- BGaAlP3 (P3m1): r²SCAN+D3(BJ) volume 17.4 Å³/atom
- α-ThSi2-type LaGe2, +1.5% [001] uniaxial strain: DFT-PBEsol volume 23.4 Å³/atom